1. In3PSb2 (P4/mmm): MACE-MPA-0 (machine-learned potential) lowest optical phonon at the zone centre (negative if imaginary) -38.56 cm⁻¹
2. Fr3YLu2S6 (francium yttrium lutetium sulfide) (C2/m), P = 1 GPa: PET-MAD-S 1.6 (machine-learned potential) volume 28.6 Å³/atom
3. Cr-Fe-Cu compound CrFe5Cu2 (I4/mmm): rVV10 (remark: doubtful) density of states within about 0.2 eV of the Fermi level 0.937 states/eV per atom, spin polarisation near the Fermi level -38.91 %, largest spin moment on one atom 1.998 μB, magnetocrystalline anisotropy (positive for an easy axis) 0.109 meV/atom, magnetocrystalline anisotropy per volume (positive for an easy axis) 1.515 MJ/m³, orbital moment of the most magnetic element 0.044 μB
4. Cu3Sc3SiSe8 (P-4): PET-MAD-S 1.6 (machine-learned potential) elastic constant C44 12.60 GPa, Poisson's ratio (Hill average) 0.410, longitudinal speed of sound in a polycrystal 3.716 km/s, transverse speed of sound in a polycrystal 1.453 km/s, elastic Debye temperature 168.5 K
5. BiTe2Cl4 (P-1): LDA (remark: doubtful: it relaxed to a cell whose proportions differ from the given one's by over 8%) volume 29.7 Å³/atom
6. Mg2AgGaTe3Se (Cm): GGA-PBEsol lowest optical phonon at the zone centre (negative if imaginary) 36.17 cm⁻¹
7. NbMo2SiC4 (P3m1), P3m1 chemical order, 30% hetero-pairs: PET-OMat-S (machine-learned potential) bulk modulus 198 GPa
8. VSi4C5 (R3m): PBEsol+DMFT calculated band gap 0.00 eV
9. Hf-Zr-Pt-Ni compound Hf3Zr3PtNi (R3): PET-OMat-S (machine-learned potential) (remark: without LO-TO splitting) top optical phonon 224 cm-1
10. La-Pd-Al compound LaPd2Al2 (P4/nmm), (001) plane strained biaxially by +1.5%: GGA-PBEsol (remark: without LO-TO splitting) top optical phonon 314 cm-1
11. La4AsTe7 (P-4m2): SG4 density of states within about 0.4 eV of the Fermi level 0.209 states/eV per atom
12. Ga2Al2N3P (Cm): optB88-vdW (remark: doubtful: it includes the strain energy of another functional's geometry) energy of formation -0.85 eV/atom
13. AmOBr, sheet, biaxial strain ε_∥ = +1.5%: GGA-PBEsol (remark: without LO-TO splitting) top optical phonon 453 cm-1
14. ordered Al0.25Ga0.75N (Pmm2): r²SCAN transverse speed of sound in a polycrystal 4.616 km/s, elastic Debye temperature 683.0 K
15. ordered Ge1.5Si1.5N4 (R3), (0001) plane strained biaxially by -0.75%: LAK calculated smallest direct gap 4.204 eV
16. W-Sn-Pb compound W6SnPb (Pm-3): HSE06 calculated band gap 0.00 eV
17. BeCd3S4 (beryllium cadmium sulfide) (I-42m): TASK calculated smallest direct gap 3.167 eV
18. Pb3STe2 (Immm), -1.5% biaxial strain in the (010) plane: GGA-PBEsol calculated band gap 0.31 eV
19. C4H5N3O2 (P1), at 4 GPa: r2SCAN+D3(BJ) calculated smallest direct gap 2.213 eV
20. W2Fe3As (tungsten iron arsenide) (P63/mmc), with the lattice vectors of W2Fe3P: r²SCAN net moment 1.22 μB/atom
21. MnRu2As (manganese ruthenium arsenide) (P4/mmm), magnetic moments in a 120° spiral: r²SCAN density of states within about 0.4 eV of the Fermi level 0.623 states/eV per atom, largest spin moment on one atom 3.583 μB
22. Mo-Ru-Ir-Pt compound Mo3RuIrPt (Amm2): GGA-PBEsol volume 14.6 Å³/atom
23. LaZnGeI (R-3m), +3.6% (0001) biaxial strain, out-of-plane dimension fixed: HSE06+D3 mean distance to the nearest neighbour 2.907 Å, shortest distance from Zn to its first shell of neighbours 2.636 Å, longest distance from Zn to its first shell of neighbours 2.689 Å
24. Na3TeF (Pm-3m), +1.5% biaxial strain in the (001) plane, other dimensions held: GGA-PBEsol hole mass (harmonic mean over directions) 0.778 m_e, energy relative to the unstrained cell 1.680 meV/atom, mean in-plane stress, positive in tension 1.073 GPa